compound & symmetry & method & bulk modulus [GPa] & experimental value \\
\hline
zinc blende indium phosphide & F$\bar{4}$3m & DFT-r2SCAN & 68 & bulk modulus 72.47 GPa \\
SrAg$_{2}$In & Pnma & DFT-r2SCAN & 51 & - \\